{"compound": "ordered AlTe₀.₂₅Se₀.₂₅S₀.₅", "space_group": "P3m1, trigonal", "system": "+1% (0001) biaxial strain", "method": "PBE+D3(BJ)", "lattice strain Δd/d_0 of the (0001) planes [%]": -0.591}